DFT results

Formula  Space group  System  Theory  Remark  Result  lab value
orthorhombic Ni$_2$InSb  Pmn2$_1$  -  PBE  -  electronic density of states near the Fermi level (within about 0.2 eV) 0.379 states/eV per atom  -
hexagonal LiO  P63/mmc  N substituting for O, 1 in 16  SevenNet-l3i5 (machine-learned potential)  -  substitution energy E$_{sub}$ 2.41 eV  -
Cs2SnGeBr4Cl2  Pmmm  -  PBEsol  -  mass density 4.122 g/cc; mean nearest-neighbour distance 2.957 Å; unit-cell edge length a 5.458 Å; unit cell dimension b 5.549 Å; length of lattice vector c 11.28 Å; mean Br–neighbor distance (2 nearest neighbors) 2.785 Å  -
ZrTiSe$_2$Te$_2$  -  free-standing 2D crystal  LDA  -  electronic density of states near the Fermi level (within about 0.4 eV) 0.331 states/eV per atom  -
(010) orthorhombic ZrTiGe$_2$ surface  Amm2  slab thickness = 7.7 Å  PBE  -  mean nearest-neighbour distance 2.697 Å; distance between the top and bottom atomic planes of the slab 6.139 Å; minimum atomic pair distance r$_{min}$ 2.643 Å  -
monoclinic Ge$_2$SnSiO$_8$  Pm  -  rigid-ion Morse (force field)  -  volume 9.7 Å3/atom  -
(010) orthorhombic Fe$_2$Co surface  Fmmm  slab thickness = 7.9 Å  PBEsol  -  electronic density of states near the Fermi level (within about 0.2 eV) 0.894 states/eV per atom; spin polarization near the Fermi level -51.06 %; largest local spin magnetic moment μ$_{spin}$ 2.679 μB  -
(110) tetragonal Ti$_2$CN surface  P4/mmm  slab thickness = 8.5 Å  PBE  -  work function Φ 3.56 eV  -
gallium monophosphide (GaP)  -  (110) surface plane, slab thickness = 5.8 Å  PET-OMAD-S (machine-learned potential)  -  surface energy γ 0.92 J/m²  surface energy 1.9 J/m² (zinc-blende, (110) face)
rhombohedral Sc$_2$AlGaO$_6$  R3  -  PBEsol  doubtful: it includes the strain energy of another functional's geometry  ΔH$_{mix}$ relative to ScAlO$_3$ (R$\bar{3}$) and ScGaO$_3$ (R$\bar{3}$) 1.070 meV atom⁻¹  -
NiB  Cmcm  Co substituting for Ni, 1 in 12  PBEsol  -  electronic density of states near the Fermi level (within about 0.4 eV) 0.319 states/eV per atom  -
hexagonal BaAgAs  P6$_3$/mmc  Si substitutional on As, 1/8 substitution  LDA  doubtful  net spin magnetization integrated over the cell 0.104 μB; largest local spin magnetic moment μ$_{spin}$ 0.009 μB  -
SnGeS2  Cm  (010) surface, 4.0 Å film  vdW-DF2  -  conduction band minimum below the vacuum level 3.77 eV  -
(11$\bar{2}$0) rhombohedral Ga$_2$Al$_2$C$_3$ surface  R$\bar{3}$m  slab thickness = 6.7 Å  PBE+D3(BJ)  doubtful: it includes the strain energy of another functional's geometry  surface energy γ 1.86 J/m²  -
stannite Cu2CdGeSe4  I-42m  As substituting for Se, 6.25% As  r2SCAN  -  unit-cell edge length a 5.760 Å; length of lattice vector c 11.14 Å; average distance from the dopant site to its 4 nearest neighbors 2.420 Å; relative change in volume per atom -0.103 %  -
ThRh2Si2  I4/mmm  Bi substituting for Si, 1 in 10  r2SCAN  -  electronic density of states near the Fermi level (within about 0.4 eV) 0.543 states/eV per atom  -